Simulation summary

1. a-InGaZnO<sub>4</sub> (cooling rate 3 K/ps), In atom (bonded to 5 O at 2.01 to 2.35 Å), defect-free, melt-quenched sample 7: r2SCAN with semicore states (remark: such values missed their lab check, which had only other elements; a learned potential made the glass) quadrupole coupling C_Q of ¹¹⁵In -356 MHz